ScOF (scandium oxyfluoride) in No. 70, neutral F vacancy (V(F)), 48-site supercell, all Δμ = 0 relative to the elemental phases / SevenNet-l3i5 (machine-learned potential) / ΔEf: 4.4 eV
In5GaAs3Sb3 in P3m1, neutral In vacancy (site 4 of 5), 36-atom cell, from the pure elements / PBEsol+D3(BJ) (remark: doubtful: it includes the strain energy of another functional's geometry) / ΔEf: 3.5 eV
Ca₃Au₂Zn₉ in No. 12, neutral Au self-interstitial (Auᵢ), 28-site supercell, all Δμ = 0 relative to the elemental phases / r2SCAN+SOC (remark: doubtful: it includes the strain energy of another functional's geometry) / ΔEf: 0.4 eV
Hf₃Zr₂S₉Se in No. 156, neutral S vacancy (V(S)) (site 8 of 9), 45-site supercell, all Δμ = 0 relative to the elemental phases / rVV10 / ΔEf: 4.2 eV
Ba₂Pd₆AlB in No. 12, neutral antisite Al on the Pd sublattice (Al(Pd)), 30-site supercell, all Δμ = 0 relative to the elemental phases / DFT (r2SCAN) / ΔEf: 0.4 eV
In₈P₄As₃Sb in No. 156, neutral antisite Sb on the P sublattice (Sb(P)) (site 3 of 4), 48-site supercell, all Δμ = 0 relative to the elemental phases / N12 (remark: doubtful: it includes the strain energy of another functional's geometry) / ΔEf: 0.2 eV
B2 WMo in Pm-3m, neutral W vacancy, 32-atom cell, W-rich / DFT (PBEsol) / ΔEf: 3.2 eV
CaMg2La in Fm-3m, neutral Mg-on-Ca antisite, 32-atom cell, from the pure elements / MS0 (remark: doubtful: it includes the strain energy of another functional's geometry) / ΔEf: 0.2 eV
Sc₃ZnN in No. 74, neutral Sc vacancy (V(Sc)) (13-fold site), 30-site supercell, all Δμ = 0 relative to the elemental phases / DFT (LDA) (remark: doubtful: it includes the strain energy of another functional's geometry) / ΔEf: 3.5 eV
Ag₂AuGaF₆ in No. 12, neutral O interstitial defect (Oᵢ), 30-site supercell, all Δμ = 0 relative to the elemental phases / hybrid DFT (HSE06) (remark: doubtful: it includes the strain energy of another functional's geometry) / ΔEf: 2.4 eV
ScHfPd₆ in No. 194, neutral Pd vacancy (V(Pd)) (site 1 of 2), 32-site supercell, all Δμ = 0 relative to the elemental phases / DFT (PBEsol) / ΔEf: 2.0 eV
FeCoAs₄ in No. 10, neutral As vacancy (V(As)) (next to 1 As, 2 Co and 1 Fe), 24-site supercell, all Δμ = 0 relative to the elemental phases / DFT (r2SCAN) (remark: doubtful: it includes the strain energy of another functional's geometry) / ΔEf: 2.8 eV